First-principles data

amorphous Ga-Zn oxide (Ga:Zn = 1:1), O atom (bonded to 1 Ga and 2 Zn; 3.21 Å from the defect) at interstitial H (charge -1; as a hydroxyl; nearest metals Zn at 2.6 Å, Ga at 2.6 Å, Zn at 2.7 Å, Zn at 2.8 Å and Ga at 2.9 Å) by r2SCAN meta-GGA (remark: such values missed their lab check; a learned potential made the glass; metals trap two of the electrons; the sign means little, as η is near 1) → quadrupole coupling C_Q of ¹⁷O -3.75 MHz, field-gradient asymmetry η 0.96
non-crystalline InGaZnO₄ formed by cooling at 3 kelvin per picosecond, O atom (neighbours Ga at 1.88 Å (which has 4 O), Ga at 1.92 Å (3 O), Ga at 1.96 Å (5 O); 5.45 Å from the defect) at an O vacancy holding one H (charge 0; as H on metal; the missing O was bonded to 1 In and 2 Ga; nearest metals Ga at 1.8 Å, Ga at 2.2 Å, In at 2.4 Å, In at 3.2 Å and In at 3.7 Å) by r2SCAN meta-GGA (remark: a learned potential made the glass; it may ionize in a larger cell; this form is never the stable one in HSE06) → net s spin on the atom (in its PAW sphere) 0.010 electrons, net p spin on the atom (in its PAW sphere) 0.052 electrons
rhodium aluminide in #221, Ca_Rh defect by r2SCAN meta-GGA → Bader charge of Ca 1.06 e, magnetic moment of Ca 0 μB, relaxation volume 13.2 Å³, shortest Ca-Al distance 2.73 Å, shortest Ca-Rh distance 2.98 Å
zinc-blende GaP in F-43m, Sn on P's site, net spin 2 μB at charge +1 and 1 μB at charge 0 by DD-r2SCAN (remark: the spin is unsure; such barriers missed their lab check, and real ones can be far lower) → Marcus capture barrier (hole capture at charge 0) 0.01 eV
Ru(0001) covered by a quarter monolayer of hcp-hollow O in a (2×2) structure, band of the symmetric C-H stretch of CH3 bonded to In (2 modes per cell) at the reacting site after the step InMe3 → InMe2* + Me*, 1.0 nm² cell by rev-vdW-DF2 (remark: the product may have lower forms) → mean length of the stretching bonds 1.100 Å
polar o-Hf₀.₅Zr₀.₅O₂ with 6.25% of the cations replaced by Ca and 3.12% of the O sites left vacant as compensation, (111) film at +2% biaxial strain, one quasi-random Hf15Zr15Ca2O62 cell, uniform polarization reversal with the polar and spacer layers swapping roles by HSE06 on r2SCAN+rVV10 geometries (remark: not checked against measurements) → switching barrier 33.1 meV per formula unit
Ge(100)-(2×1) with coadsorbed OH and H (one pair per dimer, all OH along one edge of the dimer row), band of the C-C stretch of CH3 bonded to C (mixed with the rock of CH3 bonded to C; the 3rd highest in wavenumber of 3 such; one mode per cell) at the reacting site after the step O-H* + Hf(NEtMe)4 → O-Hf(NEtMe)3* + HNEtMe, 1.3 nm² cell by r2SCAN+rVV10 (remark: the product may have lower forms) → harmonic wavenumber 907 cm-1, harmonic wavenumber with D in place of H 731 cm-1
aluminum nitride, P_Al defect, net spin 1 μB at charge +1 and 0 μB at charge 0, in a metastable form at charge 0 by DD-r2SCAN + one-dimensional multiphonon theory with HSE06 coupling (remark: one charge is never the lowest (negative U); one vibration describes it poorly; such values missed their lab check badly, and real capture can be far faster) → direct multiphonon capture cross-section at 300 K (electron capture at charge +1) 8.3e-14 cm²
aluminum arsenide in #216, Cu interstitial at the Al core of the perfect 60° dislocation, Burgers vector 1/2⟨110⟩, line along ⟨110⟩, glide plane (111), core structure: glide set, with a 5/7 ring and a single period, one defect per 16.1 Å of line by r2SCAN meta-GGA (remark: not checked against measurements) → transition level above the bulk valence band (+1/-1, in the bulk) 1.80 eV
CH₄* → CH₃* + H* on Al/Ir-terminated IrAl(110) with 7.8 CH₃/nm² preadsorbed, 1.02 nm² cell by rev-vdW-DF2 (remark: the barrier may be too high, as the path starts above the reactants' lowest state) → C-H distance in the transition state (breaking bond) 1.49 Å, magnitude of the transition state's imaginary frequency (rigid slab) 832 cm-1, net Bader charge on the adsorbate in the transition state -0.04 e, zero-point correction to the forward barrier -0.06 eV
bare ZrN(100) surface, etch step *Zr + *NH2 + HCl(g) → *Zr-Cl + NH3(g) (HCl turning NH2 into NH3; once the site has reacted with 2 HCl), 1.36 nm² cell by r2SCAN+rVV10 (remark: not checked against measurements; a barrierless path may exist; a better way to the gas may need less; a higher saddle may lie on the way; the saddle covers only a later part of the step) → overall barrier (largest rise from any state to a later one, desorption included) 1.54 eV
the gas-phase protolysis Pt(CH3)3Cp + N2H4 → Pt(NH2NH)(CH3)3 + CpH by PW6B95-D3(BJ)//ωB97X-D3(BJ) (remark: the same calculation in ωB97M-V missed its lab check on transition metals' reaction enthalpies) → reaction enthalpy at 298 K 138.2 kJ/mol